Simulation summary

HfTa (Pm-3m), -0.75% biaxial strain in the (001) plane by PET-OMAD-S (machine-learned potential) => volume 19.3 Å^3/atom
rhombohedral Hg2Cd5S4Se3 (R3m, #160) by r²SCAN => CBM effective mass 0.07 mₑ
hexagonal Ta2Nb2VN5 (P-6m2, #187), under biaxial strain of +3% in the (0001) plane, other dimensions fixed by r²SCAN => ⟨dNN⟩ 2.231 Å, d_min(V–first shell) 2.184 Å, longest center-to-vertex distance in the V coordination polyhedron 2.184 Å
orthorhombic Ta3NbW2Ag2 (Pmm2, #25), at 12 gigapascals by r²SCAN => volume 16.4 Å^3/atom
CeRu2As2 (I4/mmm), +2% biaxial strain in the (001) plane, other dimensions held by GGA-PBEsol => ⟨dNN⟩ 2.609 Å, d_min(Ru–first shell) 2.445 Å, longest center-to-vertex distance in the Ru coordination polyhedron 2.445 Å
Cd3ZnSTeSe2 (Amm2) by vdW-DF2 => enthalpy of formation -0.58 eV per atom
orthorhombic ScGe2 (Cmcm, #63), under biaxial strain of -2.4% in the (001) plane, other dimensions fixed by PET-OMAD-S (machine-learned potential) => total energy per atom referenced to zero strain 12.43 meV per atom, mean in-plane stress (negative in compression) -4.987 GPa
Fe2BiNbO6 (R3) by PBEsol+U+SOC (remark: doubtful) => mh* (harmonic average over directions) 4.894 mₑ
KClF6 (R-3m), +1.6% biaxial strain in the (11-20) plane by BLYP+D3 (remark: doubtful) => mh* (harmonic average over directions) 4.059 mₑ
cubic Li2CdSi (F-43m, #216) by PET-OMAD-S (machine-learned potential) (remark: without LO-TO splitting) => highest Γ-point phonon frequency 343 1/cm
hexagonal Hf2CAs (P63/mmc, #194), (0001)-plane biaxial strain: +1% by SCAN => DOS near EF (about ±0.2 eV) 0.426 states/eV per atom
FeCo2PtN (P4/mmm), -1% biaxial strain in the (001) plane by SevenNet-0 (machine-learned potential) => volume 10.6 Å^3/atom